First-principles data

| compound | case | functional | shortest N-Ru bond length between adsorbate and surface [Å] | shortest H-Ru bond length between adsorbate and surface [Å] | largest adsorption-induced change in C-N bond length [Å] | largest adsorption-induced change in C-H bond length [Å] | largest change in d(C–C) from the free to the adsorbed molecule [Å] |
|---|---|---|---|---|---|---|---|
| NEt3 adsorbed on bare Ru(0001) | adsorbed as the whole molecule, 0.99 per square nanometre | r2SCAN+rVV10 | 2.38 | 2.04 | 0.032 | 0.024 | -0.010 |